First-principles data

ordered Ga$_{0.5}$Al$_{0.5}$P (No. 156) (biaxial ε$_{∥}$ = +1%, (0001) plane) was studied in DFT-r2SCAN, where its E$_{strained}$ − E$_{unstrained}$ equals 2.598 meV per atom and its avg. in-plane stress (+ = tension) equals 2.023 GPa. graphite (C) (No. 194) ((0001) in-plane biaxial strain of +2.4%, no out-of-plane cell relaxation) was studied in rev-vdW-DF2, where its E$_{strained}$ − E$_{unstrained}$ equals 35.40 meV per atom and its avg. in-plane stress (+ = tension) equals 26.68 GPa. Within LAK, zinc-blende GaAs (F-43m) (+4.5% biaxial strain in the (001) plane) is found to have an E$_{strained}$ − E$_{unstrained}$ of 33.22 meV per atom and an avg. in-plane stress (+ = tension) of 4.769 GPa. LiC (No. 71) ((001) in-plane biaxial strain of +1.6%, no out-of-plane cell relaxation) was studied in DFT (LDA), where its E$_{strained}$ − E$_{unstrained}$ equals 1.620 meV per atom and its avg. in-plane stress (+ = tension) equals 2.213 GPa. Zn2SSe (P3m1) (+0.8% biaxial strain in the (0001) plane) was studied in Stillinger-Weber (force field), where its E$_{strained}$ − E$_{unstrained}$ equals 1.127 meV per atom and its avg. in-plane stress (+ = tension) equals 1.058 GPa. cubic BAs (No. 216) (biaxial ε$_{∥}$ = +1.5%, (001) plane) was studied in PET-OMAD-S (machine-learned potential), where its E$_{strained}$ − E$_{unstrained}$ equals 4.895 meV per atom and its avg. in-plane stress (+ = tension) equals 3.780 GPa. GeC (No. 166) (ε = +2.4% along [0001], all other strain components zero) was studied in DFT-PBEsol, where its E$_{strained}$ − E$_{unstrained}$ equals 8.536 meV per atom and its longitudinal stress in uniaxial tension (+) or compression (−) equals 9.255 GPa. Within PET-MAD-S 1.6 (machine-learned potential), Al (biaxial ε$_{∥}$ = -0.75%, (001) plane) is found to have an E$_{strained}$ − E$_{unstrained}$ of 0.595 meV per atom and an avg. in-plane stress (+ = tension) of -0.814 GPa. O3-NaRhO$_{2}$ (biaxial ε$_{∥}$ = -4.5%, (0001) plane) was studied in revPBE, where its E$_{strained}$ − E$_{unstrained}$ equals 42.11 meV per atom and its avg. in-plane stress (+ = tension) equals -13.17 GPa. InN (+2.4% strain applied along the [11-20] axis) was studied in GFN1-xTB (tight binding), where its E$_{strained}$ − E$_{unstrained}$ equals 2.635 meV per atom and its longitudinal stress in uniaxial tension (+) or compression (−) equals 2.032 GPa. In (I4/mmm) (+1.5% biaxial strain in the (110) plane, other dimensions held) was studied in DFT-r2SCAN (remark: doubtful), where its E$_{strained}$ − E$_{unstrained}$ equals 3.305 meV per atom. chalcopyrite NaPN$_{2}$ (No. 122) (biaxial ε$_{∥}$ = +4.5%, (001) plane) was studied in PET-OMAD-S (machine-learned potential), where its E$_{strained}$ − E$_{unstrained}$ equals 27.41 meV per atom and its avg. in-plane stress (+ = tension) equals 8.941 GPa. delafossite AgInO$_{2}$ (No. 166) (biaxial ε$_{∥}$ = +3.6%, (0001) plane) was studied in PET-MAD-S 1.6 (machine-learned potential), where its E$_{strained}$ − E$_{unstrained}$ equals 21.56 meV per atom and its avg. in-plane stress (+ = tension) equals 6.159 GPa. 3C-SiC (No. 216) (biaxial ε$_{∥}$ = +4.5%, (110) plane) was studied in PET-OMat-S (machine-learned potential), where its E$_{strained}$ − E$_{unstrained}$ equals 65.00 meV per atom and its avg. in-plane stress (+ = tension) equals 20.31 GPa. β-Sn (biaxial ε$_{∥}$ = +2.4%, (001) plane) was studied in DFT-PBEsol (remark: doubtful), where its E$_{strained}$ − E$_{unstrained}$ equals 6.902 meV per atom. Within SevenNet-l3i5 (machine-learned potential), YScAlN$_{3}$ (No. 156) (biaxial ε$_{∥}$ = -1%, (0001) plane) is found to have an E$_{strained}$ − E$_{unstrained}$ of 2.808 meV per atom and an avg. in-plane stress (+ = tension) of -3.941 GPa. ZnO (F-43m) (+4.5% biaxial strain in the (111) plane, other dimensions held) was studied in PET-OMAD-S (machine-learned potential), where its E$_{strained}$ − E$_{unstrained}$ equals 44.83 meV per atom and its avg. in-plane stress (+ = tension) equals 12.35 GPa. BaAlGeH (No. 156) (biaxial ε$_{∥}$ = +1%, (0001) plane) was studied in DFT-r2SCAN, where its E$_{strained}$ − E$_{unstrained}$ equals 1.696 meV per atom and its avg. in-plane stress (+ = tension) equals 1.363 GPa. Within DFT (LDA), hexagonal ZnTe (No. 186) (ε = +2.4% along [0001], all other strain components zero) is found to have an E$_{strained}$ − E$_{unstrained}$ of 5.148 meV per atom and a longitudinal stress in uniaxial tension (+) or compression (−) of 2.470 GPa. rock salt CaS (biaxial ε$_{∥}$ = +1.6%, (001) plane) was studied in MACE-MPA-0 (machine-learned potential), where its E$_{strained}$ − E$_{unstrained}$ equals 4.820 meV per atom and its avg. in-plane stress (+ = tension) equals 1.981 GPa. hexagonal La$_{2}$O$_{2}$S (biaxial ε$_{∥}$ = +1.5%, (0001) plane) was studied in PET-OMAD-S+D3(BJ) (machine-learned potential), where its E$_{strained}$ − E$_{unstrained}$ equals 4.470 meV per atom and its avg. in-plane stress (+ = tension) equals 2.562 GPa. LiF (biaxial ε$_{∥}$ = -0.5%, (111) plane) was studied in DFT-PBEsol, where its E$_{strained}$ − E$_{unstrained}$ equals 0.451 meV per atom and its avg. in-plane stress (+ = tension) equals -0.899 GPa. Within PET-MAD-S 1.6 (machine-learned potential), ordered Mg$_{0.5}$Zn$_{0.5}$O (No. 187) (biaxial ε$_{∥}$ = +1%, (0001) plane) is found to have an E$_{strained}$ − E$_{unstrained}$ of 1.699 meV per atom and an avg. in-plane stress (+ = tension) of 2.387 GPa. ScAuGe (No. 186) (biaxial ε$_{∥}$ = +1%, (0001) plane) was studied in DFT-PBEsol, where its E$_{strained}$ − E$_{unstrained}$ equals 3.071 meV per atom and its avg. in-plane stress (+ = tension) equals 2.656 GPa. ordered Ga$_{0.5}$Al$_{0.5}$Sb (No. 115) ((001) in-plane biaxial strain of +2.4%, no out-of-plane cell relaxation) was studied in PET-OMAD-S (machine-learned potential), where its E$_{strained}$ − E$_{unstrained}$ equals 10.74 meV per atom and its avg. in-plane stress (+ = tension) equals 2.424 GPa. SnSi$_{5}$ (No. 119) (biaxial ε$_{∥}$ = -1.5%, (001) plane) was studied in PET-MAD-S 1.6 (machine-learned potential), where its E$_{strained}$ − E$_{unstrained}$ equals 4.112 meV per atom and its avg. in-plane stress (+ = tension) equals -2.001 GPa. Within PET-OMat-S+D3(BJ) (machine-learned potential), CdTe (biaxial ε$_{∥}$ = +2.25%, (111) plane) is found to have an E$_{strained}$ − E$_{unstrained}$ of 7.039 meV per atom and an avg. in-plane stress (+ = tension) of 1.487 GPa. Within MACE-MPA-0 (machine-learned potential), B2 YZn (No. 221) (+1.5% strain applied along the [001] axis) is found to have an E$_{strained}$ − E$_{unstrained}$ of 0.907 meV per atom and a longitudinal stress in uniaxial tension (+) or compression (−) of 0.835 GPa. Ga$_{2}$AlN$_{3}$ (No. 119) (biaxial ε$_{∥}$ = -0.5%, (001) plane) was studied in PET-MAD-S 1.6 (machine-learned potential), where its E$_{strained}$ − E$_{unstrained}$ equals 0.484 meV per atom and its avg. in-plane stress (+ = tension) equals -1.415 GPa. Within r²SCAN+D4, AlB$_{2}$P$_{2}$As (No. 119) (+1.5% strain applied along the [001] axis) is found to have an E$_{strained}$ − E$_{unstrained}$ of 2.370 meV per atom and a longitudinal stress in uniaxial tension (+) or compression (−) of 3.460 GPa. hexagonal close-packed La (biaxial ε$_{∥}$ = -0.75%, (10-10) plane) was studied in PET-MAD-S 1.6 (machine-learned potential), where its E$_{strained}$ − E$_{unstrained}$ equals 0.812 meV per atom and its avg. in-plane stress (+ = tension) equals -0.443 GPa. Within DFT-PBEsol, NaCl (ε = +1.6% along [110], all other strain components zero) is found to have an E$_{strained}$ − E$_{unstrained}$ of 0.394 meV per atom and a longitudinal stress in uniaxial tension (+) or compression (−) of 0.706 GPa.